DFT results

| compound | case | method | remark | additional specific resistance due to the solute [fΩ m²] | specific resistance [fΩ m²] | average electron reflection coefficient [%] | areal Landauer conductance [×10¹⁵ S/m²] |
|---|---|---|---|---|---|---|---|
| solute Cu at the Σ11 (332) [1-10] symmetric tilt boundary of a bcc Mo bicrystal | on Mo sites, solute coverage 4.3 atoms/nm² | r2SCAN + Landauer transport | this method missed its lab check on pure metals' clean boundaries; may not be converged | -0.048 | 0.866 | 51.1 | 0.5895 |
| Mo at the (10-13)[1-210] symmetric tilt grain boundary in hcp Ru | on Ru sites, solute coverage 2.25 atoms/nm² | r2SCAN + Landauer transport | this method missed its lab check on pure metals' clean boundaries; may not be converged | 0.049 | 0.368 | 39.3 | 1.067 |